Simulation summary

Q: What does r²SCAN give for SrAgAu (space group P-6m2)?
A: The DOS(EF) (with SOC) is 0.33 per eV per atom.